DFT results

Crystal, Space group, Theory, Remark, Formation energy [eV atom⁻¹]
Y2IrPd3, R-3m, LDA, doubtful: it includes the strain energy of another functional's geometry, -0.76